First-principles data

1. MoPbBa2O6 (I4/m, No. 87): HSE12 computed electronic band gap 2.67 eV
2. Na4SO5 (I4): hybrid DFT (HSE06) computed lowest direct band-gap energy E_dir 3.829 eV